CF2 on a clean germanium (100) surface, p(2×2) reconstruction with asymmetric (buckled) dimers, coverage 0.78 per nm², intact; r2SCAN+rVV10; surface preparation energy (distortion to the adsorption geometry): 0.57 eV; adsorbate contribution to the deformation energy: 0.13 eV; adsorbate-surface interaction energy E_int at the adsorbed geometry: -2.58 eV; nonlocal dispersion contribution to the adsorption energy: -0.16 eV; change in zero-point vibrational energy on adsorption: 0.07 eV; ω_max of the adsorbate (harmonic): 1084 1/cm
gaseous dimethoxydimethylsilane (SiMe2(OMe)2), O atom (bonded to C and Si; one of 2 alike), isolated molecule; PBEsol ΔSCF on r2SCAN+rVV10 geometries; O 1s binding energy (referenced to the vacuum level, calibrated to one measured line): 537.80 eV; O 1s core-level shift with respect to O bound to 2 H atoms in gaseous H2O: -2.10 eV
SiC (polytype 3C, space group F-43m, dopant Al, Si-site dopant occupancy 6.25%, concentration 3.0×10²¹ cm⁻³), periodic array of neutral dopants, at the undoped r2SCAN lattice, no spin-orbit coupling; LAK on r2SCAN geometries (remark: the same calculation in HSE06 missed its lab check); calculated doped-minus-undoped band gap difference using the host-like band edges: -0.014 eV
Si3Ge (P-4m2) with Sn on 2.08% of the Si sites (7.5×10²⁰ cm⁻³), ordered alloy, periodic array of neutral dopants, site beside 2 Si and 2 Ge, at the undoped r2SCAN lattice, site symmetry mm2, no spin-orbit coupling; LAK on r2SCAN geometries (remark: the same calculation in HSE06 missed its lab check; another form is close in energy, and other methods may prefer it); calculated doped-minus-undoped band gap difference using the host-like band edges: -0.033 eV